When tetragonal Y$_{4}$BiP$_{3}$S$_{4}$ (I-42m, tetragonal) is calculated with PET-OMat-S (machine-learned potential) (remark: doubtful: the cell and its end members may not have kept one structure), the formation energy referenced to the P4/nmm phases of YBiS and YPS is 17.17 meV/atom.